Calculated properties

Crystal & Case & Theory & Remark & Stable charge state q at E_F = E_V (amorphous Si3N4) [e] & Thermodynamically stable charge state for E_F at the a-Si3N4 CBM [e] \\
\hline
Si dangling bond (backed by three N) with P in place of the Si near the interface of SiO2 on Si3N4 (model 2) & 2.3 Å into the amorphous Si3N4 from interface 1 & TASK & one site in one model; shallow levels aren't counted; the defect moves or rebonds away from this site; its depth differs with its charge & 0.00 & -2 \\